the gas-phase reaction RuCl2(CO)3 + N2H4 → Ru(NH2NH)Cl(CO)3 + HCl was studied in PW6B95-D3(BJ)//ωB97X-D3(BJ) (remark: the same calculation in ωB97M-V missed its lab check on activation energies), where its enthalpy of the singlet transition state for step 1 of 2 relative to the separated reactants at 298 K equals -30.5 kJ mol⁻¹.

the elementary step CH3CH2I* → CH2CH2I* + H* on I-covered Ir(111) with 4.8 preadsorbed I atoms per nm² (supercell area of 1.03 nm²) was studied in harmonic transition-state theory on RPBE//rev-vdW-DF2 (remark: the layer rearranges into a higher form than its reference, and a lower one may exist), where its log10 of the site-normalized backward rate constant in s⁻¹ at unit coverages, 300 °C equals 6.0 and its log10 of the probability of reaction per impinging gas molecule at 300 °C, provided the layer does not block it equals -21.1.

An O atom (bonded to 2 In and 2 Ga at 1.84 to 2.26 Å) in amorphous In-Ga-Zn oxide (In:Ga:Zn = 3:2:1) (defect-free, quenched sample 3) was studied in r2SCAN (remark: such values missed their lab check; a learned potential made the glass), where its ¹⁷O quadrupole coupling constant (C_Q) equals -2.11 MHz and its ηQ equals 0.39.

Within PBEsol, the band of the wag of SH2 bonded to Zn (mixed with the rock of SH2 bonded to Zn; the lower in wavenumber of 2 such; 2 modes per cell) at the reacting site before the step S-H* + HfCl4 → S-HfCl3* + HCl on zinc-blende ZnS(110), with one H2S for each top Zn, a third of them split into SH and H (1.2 nm² cell) is found to have a harmonic vibrational frequency (intensity-weighted average) of 517 1/cm.

In on Al's site near the interface of Al2O3 on As-terminated In0.5Ga0.5As(001) (0.2 Å into the amorphous Al2O3 from interface 1, the upper As-terminated (001) face of In0.5Ga0.5As against Al2O3, at a site bonded to 1 As + 4 O) was studied in HSE06 (remark: one site in one model; this method missed its lab check), where its Fermi contact coupling of 75As at the atom carrying the most spin, charge state -1 equals 541.3 MHz.

The band of the Mo-Cl stretch of Cl bonded to Mo (mixed with the skeletal bend at Mo bonded to Cl and three O; one mode per cell) at the reacting site after the step O-H* + MoO2Cl2 → O-MoO2Cl* + HCl on Si0.5Ge0.5(100) bearing OH at the Si end and H at the Ge end of each dimer, zigzagging along the dimer row (1.2 nm² surface cell) was studied in r²SCAN+rVV10 (remark: not checked against measurements; one random arrangement of the alloy; the product may have lower forms), where its out-of-plane IR intensity per cell equals 50 km/mol.

Within RPBE//rev-vdW-DF2, the TiBr4* → TiBr3* + Br* step on Al-terminated Al3Ti(110) at a C2H5 precoverage of 5.7 nm⁻² (supercell area of 1.4 nm²) (remark: the barrier may be too high, as the path starts above the reactants' lowest state; the program warned about an electronic state; the layer rearranges into a higher form than its reference, and a lower one may exist; only an estimate, as no saddle converged; the reactant is unbound in this method, so this means little) is found to have an activation barrier relative to the adsorbed reactant of 1.81 eV.

Within HSE06 on r²SCAN geometries, the antimony recoil atom in Sb2Te3 (tetradymite structure, recoiling atom with 6 Te bonds, 140-atom supercell, 0 K, at the r2SCAN+rVV10 lattice, PKA moving along [-0.38 -0.62 1 0.15], 31° from the nearest bond, trajectory line 1.5 Å from the Te atom 2.6 Å ahead, single trajectory, PKA energy 7.57 eV) (remark: not checked against measurements) is found to have an E_stored (relaxed defect configuration) of 0.97 eV.

Within harmonic transition-state theory on r²SCAN+rVV10//rev-vdW-DF2, the reaction SiH3N(CH3)2* → N(CH3)2* + SiH3* on Si-terminated C54-TiSi2(111) precovered with 4.4 CH3CH(CH3)O per nm² (supercell area of 1.36 nm²) (remark: the same calculation in rev-vdW-DF2 missed its lab check on clean surfaces' barriers; the surface itself rearranges; the layer rearranges into a lower form than its reference; an adsorbed state may be short-lived; it may split as it lands; the layer has a lower arrangement that the search missed; counts from the reactant's rearranged layer; the top may be too high, as its layer is in a higher form than the reactant's; the search may have missed a lower arrangement of the layer; may be too fast, as any rise to the separated fragments isn't counted) is found to have a log10(k1/s⁻¹), forward step, T = 200 °C of -21.9, a log10(k1/s⁻¹), forward step, T = 300 °C of -16.4 and a log10(k1/s⁻¹), forward step, T = 400 °C of -12.5.

Within r2SCAN, a Ga atom (bonded to 4 O; 2.22 Å from the defect) at interstitial H (charge -1; as a hydroxyl; nearest metals Ga at 2.2 Å, Zn at 2.4 Å, Zn at 2.5 Å, Ga at 2.5 Å and Zn at 2.6 Å) in non-crystalline In–Ga–Zn oxide with [In]:[Ga]:[Zn] = 1:2:1 (remark: such values missed their lab check; a learned potential made the glass; metals trap two of the electrons, and in HSE06 such forms are almost never as stable as charge +1; includes a lasting rearrangement of the glass) is found to have a gallium-71 quadrupolar coupling C_Q of 9.5 MHz and a ηQ of 0.88.

Vacancy-assisted Pt migration in NbAl3 (space group I4/mmm) (substituting for Al, as a complex with a vacant Al site) was studied in r2SCAN, where its local magnetic moment on Pt in the transition state equals 0.14 μB, its relaxation volume at the saddle point equals 1.8 Å^3, its minimum Pt-Al distance at the transition state equals 2.42 angstrom and its minimum Pt-Nb distance at the transition state equals 2.67 angstrom.

gaseous Os(OH) (name: hydroxoosmium) was studied in binary-encounter-Bethe (BEB) theory on G0W0 levels//ωB97X-D3(BJ) (remark: not checked against measurements), where its total electron-impact ionization cross section at 50 eV equals 9.28 Å², its total electron-impact ionization cross section at 70 eV equals 9.52 Å², its total electron-impact ionization cross section at 100 eV equals 9.17 Å², its total electron-impact ionization cross section at 200 eV equals 7.29 Å², its total electron-impact ionization cross section at 500 eV equals 4.33 Å² and its total electron-impact ionization cross section at 1000 eV equals 2.64 Å².